DFT results

| crystal | space group | case | theory | remark | result |
|---|---|---|---|---|---|
| H adatom on freestanding monolayer 1T-SnSe2 | - | - | HSE06 | - | equilibrium charge state at midgap 1 e; highest stable charge state 1 e; lowest thermodynamically stable charge state 0.00 e |
| gaseous Mo(C4H6)(CO) | - | name: (butadiene)(carbonyl)molybdenum | ωB97M-V//ωB97X-D3(BJ) | - | Mo 4d component of the MO emptied upon vertical ionization 77 %; C 2p component of the MO emptied upon vertical ionization 12 %; O 2p component of the MO emptied upon vertical ionization 7 %; rms radius of the hole orbital for vertical ionization 1.6 Å |
| a-Si3N4 slab terminated by NH2 (4.3 nm⁻²) and NH (4.3 nm⁻²) | - | reaction [C2H3O2]* + MoO2Cl2 → Cl* + [C2H3O2]MoO2Cl at a full inhibitor layer of acetic acid (bound by AcOH + NH2* → C2H3O2* + NH3; 4.3 per nm²), 1.16 nm² supercell, gas pressure 10 Pa | transition-state theory on rev-vdW-DF2//r2SCAN+rVV10 | not checked against measurements; from a constrained structure, not a true saddle; its edge-sharing tetrahedra may be unusually reactive; one patch of a glass that a learned potential made; the slab has a lower form; with estimated vibrations | log10 of net reaction events per site per second at 250 °C, disregarding competing reactions -10.5; log10 of net reaction events per site per second at 400 °C, disregarding competing reactions -8.2; log10 of net reaction events per site per second at 550 °C, disregarding competing reactions -6.7 |
| gaseous ZrF4(OH2) | - | name: aquatetrafluorozirconium | ωB97X-D3(BJ) | - | ∠(F–Zr–O)_max 172 degrees |
| clean α-Al2O3(0001) surface | - | surface Al atom (bonded to 5 O; 1.6 Å below the adsorbate-free surface's top heavy atom; one of 2 alike) beside intact adsorbed MoOCl4, adsorption density 0.73 nm⁻² | r2SCAN on r2SCAN+rVV10 geometries | partly dissociated, with a bond stretched by over 18%; a bond of the surface opens | net Bader charge of the aluminum atom in the ground state 2.50 e; Bader charge of Al with the core hole (hole charge included) 2.96 e; spread of the Al 2p3/2 initial-state shifts across like atoms (highest minus lowest) 0.17 eV |
| amorphous SiO2 with 4.1 OH/nm² | - | reaction O-[C3H9Si]* + Ir(acac)3 → O-Ir(acac)2* + [C3H9Si]acac (Ir(acac)3 = tris(acetylacetonato)iridium) at a full inhibitor layer of (dimethylamino)trimethylsilane (bound by SiMe3(NMe2) + H* → SiC3H9* + C2H7N; 2.8 per nm²), less one molecule per cell,, 1.45 nm² supercell, gas pressure 10 Pa | transition-state theory on r2SCAN+rVV10 | not checked against measurements; a higher saddle may lie on the way; one patch of a glass that a learned potential made; the slab has a lower form; with estimated vibrations | log10 of the frequency factor for reaction of the adsorbed molecule in s⁻¹ at 250 °C 10.5; log k (base 10, k in s⁻¹) for the surface reaction from the adsorbed state at 250 °C -20.4 |
| Cu2O(100) with 5.6 bridging OH per 100 Å² (model for the native oxide on copper) | - | reaction O-[C4H12NSi]* + MoCl5 → O-MoCl4* + [C4H12NSi]Cl at a full inhibitor layer of bis(dimethylamino)dimethylsilane (bound by SiMe2(NMe2)2 + H* → SiC4H12N* + C2H7N; 1.4 per nm²), less one molecule per cell,, surface cell area 1.43 nm² | optB88-vdW//r2SCAN+rVV10 | not checked against measurements | TS energy relative to separated reactants 0.36 eV; activation energy from the adsorbed state 2.84 eV; energy of the adsorbed products relative to the separated reactants -1.04 eV; energy of the separated products relative to the separated reactants -1.15 eV |
| (010)-oriented 180° domain boundary in polar orthorhombic Hf0.982Si0.018O2, space group Pca2_1 | - | tetragonal mode changing sign across the wall, no offset between polar layers, locally Pbca, one random occupation of a 168-site cell | HSE06 on r2SCAN+rVV10 geometries | not checked against measurements | EDW -8 mJ/m²; mean barrier for the wall to move one step, held flat (with oxygen staying in its cation tetrahedron) 481 mJ/m² |
| aqueous [SbF3(OH)2]²⁻ | - | distorted square pyramidal, singlet | B3LYP-D4/C-PCM with no outer waters | - | O–H bond length of the H with the most positive partial charge 0.971 Å; zero-point energy (ZPE) 74.5 kJ/mol; CN(Sb) 5 |
| GaN (wurtzite), Sc content 41.7% of cation sites | - | (0001) film, εxx = εyy = -2%, single SQS cell (Ga28Sc20N48) | r2SCAN | not checked against measurements | thickness-extensional coupling factor squared, k_t² 4.3 % |
| polar orthorhombic HfO2 (space group 29) with a cation-site Te fraction of 6.25% | - | mechanically free, single SQS configuration Hf30Te2O64, uniform polarization flip, spacer layers turn polar and polar layers turn into spacers | r2SCAN+rVV10 | not checked against measurements | polarisation switching barrier 88.4 meV per formula unit; total energy change on polarization reversal with the dopant configuration frozen 0.0 meV per formula unit; Ps = ΔP/2 along the c axis 49.5 μC cm⁻² |
| (CH3)3CNH2 adsorbed on the Rh(111) surface precovered with 7.9 × 10^14 NH/cm² | - | supercell area of 1.01 nm² | rev-vdW-DF2 | - | Bader net charge Q_ads 0.02 e; Δφ on adsorption -0.46 eV; highest harmonic wavenumber of the adsorbate 3431 cm⁻¹ |
| WC | P-6m2 | Ni diffusing by the vacancy mechanism, substituting for W, as a complex with a vacant W site | r2SCAN | not checked against measurements; activation energies built on it missed their lab check | migration barrier within the (001) plane 3.38 eV; upper limit on the migration energy for diffusion in all three dimensions 4.24 eV; highest saddle-point energy for solute jumps, relative to the most stable solute–vacancy pair 2.09 eV |
| Ag grown pseudomorphically on Pd(111) | - | - | r2SCAN+rVV10 | - | epitaxial strain vs. relaxed fcc (111) of the film material (tension > 0) -4.6 % |
| trivalent silicon center bonded to one Si and two O atoms near the interface in SiO2-covered Si0.75Ge0.25(110) strained to match Si | - | 1.4 Å into the amorphous SiO2 from interface 1, total charge 0, reaction: Si-H + H′2 → Si-H′ + HH′ | HISS + transition-state theory with a kT/h prefactor | one path at one site in one model; the same calculation in HSE06 missed its lab check | log10 of the ZPE-corrected forward rate constant in s⁻¹ at 125 °C -14.1; log10 of the ZPE-corrected forward rate constant in s⁻¹ at 400 °C -2.8; log10 of the backward rate constant in s⁻¹, including ZPE correction, at 125 °C -19.8; log10 of the backward rate constant in s⁻¹, including ZPE correction, at 400 °C -6.2 |
| Cu(dmap)2 + H → Cu(CH3N(CH3)CHCH(CH3)O)(dmap) + H2 (abstraction, gas phase) | - | dmap: 1-dimethylamino-2-propoxide | ωB97M-V//ωB97X-D3(BJ) | this method missed its lab check on activation energies | singlet TS enthalpy relative to isolated reactants (T = 298 K) 27.9 kJ/mol |
| clean monoclinic ZrO2(-111) | - | ordered monolayer of the phosphonic acid C6H7O3P (R-PO(OH)2 → RPO3H* + H*, R = phenyl, H* on a surface anion), surface density 2.25 molecules per nm², 1 in each cell | rev-vdW-DF2 | this kind of calculation missed its lab check; such tilts were far too large; protons moved, so the layer isn't quite the equation's product | chain tilt angle from the surface normal 10 degrees |
| nitrided SiO2 on the 4H-SiC{0001} faces | - | Si atom (bonded to 1 O at 1.62 Å, 2 N at 1.75 to 1.76 Å and 1 Si at 2.32 Å; 1.4 Å from the defect's centre; 2.0 Å into the amorphous SiO2 from the interface at the Si face (0001) of 4H-SiC) at an O vacancy (charge 0; 3.0 Å into the amorphous SiO2 from the interface at the Si face (0001) of 4H-SiC) in a stack | r2SCAN ΔSCF on HSE06 geometries | atoms' shifts narrowly missed their lab check; one small model of the interface; the frozen core made Si's shifts 12% too large in test molecules; includes this model's interface dipole | Si 2p CLS vs. the mean BE inside defect-free 4H-SiC 0.95 eV |
| gaseous BMe2(OtBu) | - | - | PBE0-D3(BJ) | - | magnitude of the dipole moment 1.43 D; energy of the highest occupied molecular orbital -7.77 eV; computed ε_LUMO − ε_HOMO 7.54 eV; E_ZPE 536.5 kJ/mol; S°(298 K) 422 J/(mol K); harmonic vibrational frequency of the most intense IR band 1382 cm⁻¹ |
| Mo(CO)6 adsorbed on O-precovered Mo(110) with 9.1 O atoms per nm² | - | supercell area of 1.75 nm² | optB88-vdW//rev-vdW-DF2 | the same calculation in rev-vdW-DF2 missed its lab check on clean surfaces | adsorption energy (negative values indicate binding) -3.01 eV; change in adsorption energy relative to the clean surface (positive = weaker binding) 1.40 eV |
| clean Si(111)-2×2 with adatoms | - | reaction BCl3(g) → BCl2* + Cl* (dissociative adsorption; BCl2 goes to the Si rest atom and Cl to the Si adatom) at an adatom and the nearest rest atom (bare Si and bare Si), cell area 1.54 nm² | rev-vdW-DF2//r2SCAN+rVV10 | r2SCAN+rVV10 missed its lab check on barriers | energy barrier relative to the adsorbed reactants 0.21 eV; ETS relative to the separated reactants -1.19 eV; ΔE‡_rev 0.77 eV |
| asymmetric 33° grain boundary in hexagonal close-packed ruthenium with boundary planes (-1 -4 5 14)/(-1 -5 6 13) | - | - | PBEsol | not checked against measurements | grain-boundary energy γGB 2.39 J/m2 |
| C | Fd-3m | Sn at a substitutional site, using elemental reference phases for the atomic chemical potentials | HSE06 | not checked against measurements | formation energy (EF = Eg/2) 13.91 eV; thermodynamically stable charge state at EF = E_VBM + Eg/2 0.00 e; defect formation energy at the valence band maximum (q = 0) 13.91 eV |
| single Na atom on S-deficient freestanding monolayer 1T-HfS2, with a closest pair of S atoms removed from the top and bottom surfaces | - | - | HSE06+rVV10 on r2SCAN+rVV10 geometries | not checked against measurements | penetration barrier through the sheet from the landing site 2.56 eV; trans-sheet penetration energy barrier measured from the deepest adsorption or binding site 2.47 eV |